First-principles data

- Ta3Mo5 (space group P4/mmm), spin-orbit: if heavy: Ziman's formula (on r2SCAN's electron-phonon coupling, with PBEsol's spin-orbit correction) relative increase in electron-phonon resistivity with temperature at 300 K in r²SCAN (spin-orbit correction included, if any) 0.375 % per K